Computed values

Crystal & Space group & System & Theory & Remark & A$_{iso}$(⁶⁹Ga) [MHz] & Dipolar hyperfine coupling T(⁶⁹Ga) (A∥ = A$_{iso}$ + 2T) [MHz] \\
\hline
wurtzite GaN & P63mc & Zn on Ga's site next to interstitial F, charge -1, spin 1/2, about Cs symmetry, nucleus: Ga with 4 N at 1.95 to 1.96 Å, 2.68 Å from the atom with the most spin & hybrid DFT (HSE06) & the isotropic part lacks core polarization & -27.5 & 0.77 \\